{"compound": "altaite (PbTe)", "system": "neutral interstitial oxygen (O_{i}), lead-rich, 32 atoms/cell", "method": "DFT (PBEsol)", "defect formation energy [eV]": -0.6}
{"compound": "infinite-layer CuCaO2", "system": "neutral calcium-on-copper antisite defect (Ca_{Cu}), relative to the pure elements, supercell of 32 atoms", "method": "optB88-vdW", "remark": "doubtful: it includes the strain energy of another functional's geometry", "defect formation energy [eV]": -2.5}
{"compound": "Nb2TaTiN4", "space_group": "P3m1", "system": "neutral nitrogen vacancy (V_{N}) (next to 3 Ta and 3 Ti), +1.5% biaxial (0001) strain, 32-atom supercell, elemental reference states", "method": "DFT (PBEsol)", "defect formation energy [eV]": 3.1}
{"compound": "CdI2-type MgBr2", "system": "neutral interstitial lithium (Li_{i}), (0001) biaxial strain ε = -0.5%, 27-atom cell, Br-rich limit", "method": "PBE+D3(BJ)", "defect formation energy [eV]": 1.3}
{"compound": "LiMgPdSn-type CoFeMnSi", "system": "neutral manganese-on-cobalt antisite defect (Mn_{Co}), relative to the pure elements, supercell of 32 atoms", "method": "DFT (PBEsol)", "remark": "doubtful: it includes the strain energy of another functional's geometry", "defect formation energy [eV]": 0.1}
{"compound": "alpha-quartz GeO2", "system": "neutral interstitial oxygen (O_{i}), oxygen-rich, 27 atoms/cell", "method": "DFT (PBEsol)", "defect formation energy [eV]": 1.8}
{"compound": "AgAl3", "space_group": "Cmmm", "system": "neutral Ag-on-Al antisite (next to 4 Ag and 8 Al), 32-atom cell, Ag-rich", "method": "PET-MAD-S 1.6 (machine-learned potential)", "defect formation energy [eV]": -0.1}
{"compound": "PdAuAg2", "space_group": "Pmm2", "system": "neutral Ag vacancy (next to 6 Ag, 2 Au and 4 Pd), 32-atom cell, from the pure elements", "method": "MACE-MPA-0 (machine-learned potential)", "defect formation energy [eV]": 0.9}
{"compound": "NbTaTi2C4", "space_group": "R3m", "system": "neutral niobium-on-titanium antisite defect (Nb_{Ti}) (site 2 of 2), relative to the pure elements, supercell of 32 atoms", "method": "r2SCAN meta-GGA", "defect formation energy [eV]": 0.7}
{"compound": "Hf2CN", "space_group": "C2/m", "system": "neutral Hf vacancy (site 2 of 3), 24-atom cell, from the pure elements", "method": "DFT (PBEsol)", "remark": "doubtful: it includes the strain energy of another functional's geometry", "defect formation energy [eV]": 6.7}
{"compound": "Ga2InAs3", "space_group": "Cm", "system": "neutral arsenic vacancy (V_{As}) (next to 2 Ga and 2 In), relative to the pure elements, supercell of 30 atoms", "method": "PBE+D4", "remark": "doubtful: it includes the strain energy of another functional's geometry", "defect formation energy [eV]": 2.0}
{"compound": "ZrTiPTe2", "system": "neutral titanium vacancy (V_{Ti}) in a sheet, relative to the pure elements, supercell of 35 atoms", "method": "PET-MAD-S 1.6 (machine-learned potential)", "defect formation energy [eV]": 3.8}